First-principles data

## monoclinic Sc8FeCo2 [C2/m, monoclinic]
r2SCAN meta-GGA results
maximum spin moment within an atomic sphere: 1.31 μ_B